Simulation summary

Calculations on CaNiO3 [Pm-3m] with DFT (r2SCAN) yield a density of 4.755 g/cm³, a mean distance to the nearest neighbour of 2.011 Å, a lattice constant a of 3.715 Å and a mean distance from the Ca site to its 12 nearest neighbours of 2.627 Å.